Calculated properties

r²SCAN+rVV10 gives a single W adatom on graphene with its in-plane lattice constant expanded by 1.5% in both directions (remark: functionals disagree on its spin) a nearest C neighbor distance at the minimum-energy binding site of 2.37 Å, a Δz from the clean surface's topmost atom, at the most stable binding site of 2.31 Å, a Bader charge in the most favourable adsorption site of 0.41 e and an absolute Hirshfeld spin moment of the adatom at its most stable site of 4.95 Bohr magnetons.